Calculated properties

F-terminated rutile TiO2(110) with terminal and bridging fluorine densities of 5.2 and 5.2 nm⁻², respectively, etch step *TiF2 + HF(g) → *TiF2-F + H (on 1 O) (HF splitting its H-F bond), 1.15 nm² cell, site where one titanium atom initially has bonds of 1.86, 1.90, 1.90 and 2.02 Å to oxygen and 1.97 and 1.97 Å to fluorine by transition-state theory on ωB97M-V//r²SCAN+rVV10 (remark: not checked against measurements; sensitive to the slab's thickness; the surface is metastable, as it has a lower form) → log10 of the rate in s⁻¹ at which a free site reacts over the barrier with the gas at 1 Torr, 25 °C -15.0, log10 of the rate in s⁻¹ at which a free site reacts over the barrier with the gas at 1 Torr, 250 °C -7.7, log10 of the rate in s⁻¹ at which a free site reacts over the barrier with the gas at 1 Torr, 600 °C -3.8, log10 of the rate constant (s⁻¹) from the adsorbed state at 25 °C -9.2, log10 of the rate constant (s⁻¹) from the adsorbed state at 250 °C -0.4
3-hexyne adsorbed on W(110), with half a layer of O in threefold hollows (2×1), coverage 0.88 per nm², intact by r²SCAN+rVV10 (remark: a bond of the surface opens) → deformation energy of the surface 0.61 eV, ΔE_def of the adsorbate 3.82 eV, interaction energy between the distorted adsorbate and distorted surface -8.33 eV, E_ads,nl (nonlocal dispersion part of the adsorption energy) -0.73 eV
polar Pca2₁ Hf0.5Zr0.5O2 containing Gd on 6.25% of cation sites together with compensating O-site vacancies on 1.56% of O sites, (111) film, +2% biaxial strain, one Hf15Zr15Gd2O63 SQS by r²SCAN+rVV10 → ECN(Gd) 6.4, mean bond length at Gd sites 2.312 Å, ECN(Hf) 6.6, mean bond length at Hf sites 2.141 Å, ECN(Zr) 6.5, mean bond length at Zr sites 2.149 Å
tetragonal rutile SnO2, erbium substitutional on tin by r²SCAN with HSE06 band edges + a polaron self-interaction correction (remark: this method missed its lab check on levels) → zero-phonon line energy E_ZPL for capture of an electron by the defect with charge 0 1.99 eV, reorganisation energy λ for electron capture by a centre of charge 0 1.06 eV, mean phonon energy ħω for electron capture at q = 0 50 meV, lower limit on the Huang–Rhys factor for electron capture by a center of charge 0 21.3, classical barrier for nonradiative electron capture in the 0 charge state 0.21 eV, spectral width of the emission at room temperature (e⁻ capture, initial q = 0) 0.63 eV
wurtzite ZnO with Mg on 16.7% of the cation sites, (0001) film at +1% biaxial strain, one quasi-random Zn40Mg8O48 cell, uniform polarization reversal through the layered hexagonal structure by r²SCAN+rVV10 (remark: not checked against measurements) → energy barrier to polarisation reversal, ΔEb 172.3 meV per formula unit, energy offset of the reversed-polarization state from the starting state, without dopant migration -0.1 meV per formula unit
gaseous AlCl(OMe), name: chloro(methoxo)aluminium by ωB97M-V//ωB97X-D3(BJ) → weight of Al-centered 3s orbitals in the relaxed anion's excess-electron orbital 54 %, weight of Al-centered 3p orbitals in the relaxed anion's excess-electron orbital 23 %, weight of Cl-centered 3p orbitals in the relaxed anion's excess-electron orbital 12 %, residual weight of the relaxed anion's extra-electron orbital after projecting out the occupied free-atom shells 5 %, RMS radius of the excess-electron orbital in the relaxed anion 1.9 Å
*BBB → *B2 + *B on t-MoSi2(112) (tetragonal phase, Si-terminated) by optB88-vdW//rev-vdW-DF2 (remark: not checked against measurements; the surface itself rearranges; an adsorbed atom has sunk below the surface) → reaction energy relative to isolated adsorbed species, without coadsorbate interactions 0.13 eV
cyclo[CCCCHCHCH](ads) → CCHCHCHCC(ads) on Ir(211) by harmonic transition-state theory on r²SCAN+rVV10//rev-vdW-DF2 (remark: the same calculation in rev-vdW-DF2 missed its lab check on barriers) → log10 of the forward rate constant in s⁻¹ at 200 °C 3.5, log10 of the forward rate constant in s⁻¹ at 300 °C 5.1, log10 of the forward rate constant in s⁻¹ at 400 °C 6.3, log10(k_rev/s⁻¹) at 300 °C 1.3
clean TiN (100) facet, reaction MoO2Cl2 → MoO2Cl* + Cl* at a full inhibitor layer of ethanethiol (bound by EtSH → C2H5S* + ½ H2; 5.0 per nm²), supercell area of 1.78 nm² by optB88-vdW//r²SCAN+rVV10 (remark: not checked against measurements; other bonds change too) → reaction energy before product desorption, relative to the separated reactants -1.76 eV
amorphous InGaZnO_x (In/Ga/Zn molar ratio 2/2/1), Zn atom (bonded to 4 O; 2.60 Å from the defect) at interstitial H (charge +1; as a hydroxyl; nearest metals Ga at 2.5 Å, Zn at 2.6 Å, In at 2.8 Å, In at 2.8 Å and In at 3.0 Å) by LAK on r²SCAN geometries (remark: such values missed their lab check; a learned potential made the glass) → ⁶⁷Zn quadrupolar coupling constant C_Q -19.5 MHz
cristobalite-like GeSe2 in I-42d, As on Ge's site by r²SCAN+rVV10 with HSE06 band edges (remark: this method missed its lab check) → highest stable charge state 1 e, lowest stable charge state -1 e
amorphous In-Ga oxide (In:Ga = 3:1), O atom (bonded to 2 In and 2 Ga; 3.59 Å from the defect) at an O vacancy holding one H (charge +1; as H on metal; the missing O was bonded to 3 In and 1 Ga; nearest metals Ga at 1.8 Å, In at 2.3 Å, In at 2.4 Å, In at 2.8 Å and In at 3.7 Å) by HSE06 on r²SCAN geometries (remark: such values missed their lab check; a learned potential made the glass) → ¹⁷O NMR quadrupolar coupling parameter C_Q 2.24 MHz
HfZrO4 in Cmmm, #65, arsenic in an interstitial position, μi = μi(pure element) for every species by r²SCAN with HSE06 band edges (remark: a lower state may be missing; the guest may have taken a host atom's site; not checked against measurements) → defect formation energy with EF halfway between the VBM and CBM 3.44 eV, thermodynamically stable charge state at EF = E_VBM + Eg/2 3 e
one Nb atom on free-standing monolayer 1H-NbS2 with one S vacancy in the upper face, at the transition state for passing through by rev-vdW-DF2 → sheet distortion energy (E_dist) 4.22 eV
amorphous HfO2/amorphous In3GaZn2O8 heterostructure, In atom (bonded to 6 O at 2.16 to 2.29 Å; 1.8 Å into the amorphous In3GaZn2O8 from the interface) in a stack by HSE06 ΔSCF (remark: atoms' shifts narrowly missed their lab check; one small model of the interface) → In 3d core-level shift with respect to the mean binding energy in the a-In3GaZn2O8 interior 0.29 eV
third intermediate in the aqueous cleavage of the Si-N bond of Si(OH)3-NHBH2 (a cluster model of SiBN) by HF with H3O⁺, 3 further explicit waters, etchant at 1 mol/L, its parts already together, associative path; at this point: adduct by B3LYP-D4/C-PCM → Si–N_LG distance (LG: leaving group) 2.099 Å, new-bond length d(Si–F) 1.679 Å, angle between the newly formed bond and the leaving-group bond 179 °
cubic BAs in F-43m, #216, hydrogen substitutional on arsenic, neutral charge state, relaxed off-site H, defect density 1e20 cm^-3 by PBEsol (partly with r²SCAN force constants) + T-matrix and Boltzmann transport (remark: the same calculation in r2SCAN missed its lab check; from a small supercell, whose images affect the defect strongly) → κL reduction at room temperature 92 %, thermal resistivity increment ΔW (300 K) 9.4 m K/kW
reaction of F⁻ with the SiH(SiH3)2–Cl cluster model of halogen-etched Si that breaks the Si–Cl bond in water, 3 extra explicit H2O, [etchant] = 1 M, associative pathway by DLPNO-CCSD(T)/CBS//B3LYP-D4 plus ωB97M-V/SMD solvation (remark: this method missed its lab check) → Gibbs free energy of the reactant complex relative to the separated reactants at 25 °C 36.0 kJ mol⁻¹, relative Gibbs energy of the intermediate adduct (25 °C, separated reactants taken as zero) -26.4 kJ mol⁻¹, relative Gibbs energy of the post-reaction complex (25 °C, separated reactants as zero) -30.7 kJ mol⁻¹
InGaZnO4 in P2/m, #10, defect pair of antisite gallium on the zinc sublattice and an oxygen vacancy, cation-ordered model, O sublattice site surrounded by 2 Ga + 2 Zn at 1.99 Å on average, spin moment 1 μB at charge +2 and 0 μB at charge +1, higher-energy local minimum at charge +2 by HISS (remark: one charge is never the lowest (negative U); the pair isn't bound at some charges; such barriers missed their lab check, and real ones can be far lower) → classical electron-capture energy barrier from the crossing of the configuration-coordinate curves, initial charge +2 0.06 eV, electron capture barrier from Marcus theory (initial charge state +2) 0.02 eV, ΔEb for hole capture, q = +1 (classical, from potential energy curves along the configuration coordinate) 0.14 eV, Marcus hole-capture barrier, q = +1 0.17 eV
pristine Co(0001), ordered monolayer of the sulfonic acid C8H18O3S (R-SO3H → RSO3* + ½ H2, R = octyl), Γ = 3.81 molecules nm⁻², 1/cell by optB88-vdW on rev-vdW-DF2 geometries (remark: this kind of calculation missed its lab check; such changes were mostly too negative; noisy by about 0.05 eV) → work function shift ΔΦ on coating -0.48 eV
free-standing (100) slab of monoclinic (P21/c) HfO2 with 6 cation layers, with 2 adsorbed H2O per face in a 27 Å² surface unit cell by one-shot HSE06 on r²SCAN+rVV10 orbitals and geometries (remark: not checked against measurements; sensitive to the arrangement of H) → ΔIP vs. bare film (bulk VBM reference, mean of both surfaces) -0.77 eV
WSi2 in I4/mmm, #139, C11b crystal, shear plane (110), shear direction [1-11], cell otherwise free to relax by r2SCAN → length of the most stretched W–Si bond at 17.5% shear strain 2.825 Å, length of the most stretched W–Si bond at 21% shear strain 2.887 Å, length of the most stretched W–Si bond at 24.5% shear strain 2.954 Å, length of the most stretched W–Si bond at 28% shear strain 3.027 Å
amorphous InGaZnO_x (In/Ga/Zn molar ratio 2/1/1), O atom (bonded to 1 In, 1 Ga and 2 Zn; 3.17 Å from the defect) at an O vacancy holding one H (charge +1; as H on metal; the missing O was bonded to 1 In and 2 Ga; nearest metals In at 1.9 Å, Ga at 2.4 Å, Ga at 2.7 Å, Zn at 3.2 Å and Zn at 3.3 Å) by LAK on r²SCAN geometries (remark: such values missed their lab check; a learned potential made the glass) → ¹⁷O NMR quadrupolar coupling parameter C_Q 2.79 MHz
the gas-phase dissociative ionization e⁻ + RuI2(CO)4 → RuI2(CO)3⁺ (rearranged) + CO + 2 e⁻ by PBE0-D3(BJ)//ωB97X-D3(BJ) (remark: not checked against measurements) → thermochemical reaction threshold ΔE(0 K) 9.53 eV
dissociation of adsorbed C2H4 into adsorbed CH2CH and H on C-precovered Rh(111) (4.0 C atoms per nm²), A = 1.01 nm² by harmonic transition-state theory on RPBE//rev-vdW-DF2 (remark: any barrier to entering the layer is left out) → log10 γ (reaction probability per gas-phase collision with the surface, no blocking by the layer, 300 °C) -6.9
4H-SiC in P63mc, Cl on C's site next to interstitial H, 4H polytype, charge +2, on the C site with 4 Si at 1.89 Å by r2SCAN (remark: such values missed their lab check) → carbon 1s initial-state chemical shift in binding energy, referenced to the perfect lattice and averaged over the 2 atoms in the lower-valued of 2 distinct sets lying 1.9 Å from the centre of the defect 0.63 eV, initial-state C 1s core-level binding energy shift relative to the pristine crystal for an atom 1.9 Å from the defect center (higher value of 2 inequivalent site types at that distance) 0.81 eV, carbon 1s initial-state core-level shift (CLS) in binding energy with respect to the pristine crystal, for the one atom with the lower value among 2 inequivalent types 3.6 Å from the center of the defect 0.35 eV, initial-state C 1s core-level binding energy shift relative to the pristine crystal, averaged over 2 atoms at 3.6 Å from the defect center (higher value of 2 inequivalent site types at that distance) 0.53 eV, initial-state C 1s core-level binding-energy shift relative to the perfect crystal, averaged over 4 atoms 3.7 Å from the defect center 0.99 eV, initial-state C 1s core-level binding energy shift relative to the pristine crystal for an atom 4.8 Å from the defect center 0.99 eV
adsorbed HF on Al/Ir-terminated IrAl(110) by rev-vdW-DF2 → shortest adsorbate-to-substrate F–Al bond distance 2.19 Å, length of the F–H bond in the adsorbed state 0.98 Å
wurtzite-structure GaN containing 4.17 at.% strontium and 4.17 at.% tin relative to total cations, fully relaxed Ga44Sr2Sn2N48 supercell, one special quasi-random structure by HSE06 (remark: not checked against measurements) → ε11^S (static, ⊥ c) 9.69, static dielectric constant parallel to c at constant strain, ε∥^S 10.90
rutile TiO2 codoped with 2 Y_Ti and 2 F_O per 8 f.u., lowest-energy arrangement identified, zero stress, space group P1, ideal rutile cell setting with a ≤ b by LDA (remark: the same calculation in PBEsol on the r2SCAN+rVV10 structure missed its lab check; the rutile cell is partly reconstructed) → a-axis high-frequency permittivity ε∞ 4.97, ε∞ along b 5.18, optical-frequency dielectric constant for E ∥ c 5.94
Hf0.5Zr0.5O2 with the monoclinic P21/c structure, Bi acceptors on 18.8% of the cation sublattice, O-site vacancies (4.69%) providing charge compensation, fully relaxed Hf13Zr13Bi6O61 supercell, one special quasi-random structure by PBEsol (remark: not checked against measurements) → shortest lattice parameter of the pseudocubic cell 5.209 Å, intermediate-length cell edge in the pseudocubic setting 5.229 Å, longest pseudocubic lattice constant 5.397 Å
zinc blende AlP in F-43m, #216, tin substitutional on aluminum, q = +1, no scattering by free electrons or holes by HSE06 (partly with r²SCAN force constants) + T-matrix and Boltzmann transport (remark: the same calculation in r2SCAN missed its lab check on dopants that give free carriers; the defect's scattering is probably a little low) → concentration of defects at which the phonon thermal conductivity at room temperature falls by 10% 3.2e+18 cm⁻³, concentration of defects at which the phonon thermal conductivity at room temperature falls by 50% 7.1e+19 cm⁻³
amorphous Al2O3 film with TiN(001) top and bottom electrodes and 5.2 × 10¹⁴ cm⁻² of extra oxygen, O atom (bonded to 1 Ti at 1.79 Å and 2 Al at 1.93 to 1.97 Å; 3.0 Å from the defect's centre; 1.9 Å into the amorphous Al2O3 from the electrode's outer plane) at O on N's site (in the electrode's outer plane) in a stack by LAK ΔSCF on r²SCAN geometries (remark: atoms' shifts narrowly missed their lab check; one small model of the interface; the stack has a lower, rebuilt form; the shift's zero is unsure by a few tenths of an eV) → ΔEB(O 1s) relative to the mean EB 3 to 5.5 Å from the metal in amorphous Al2O3 without the defect -0.72 eV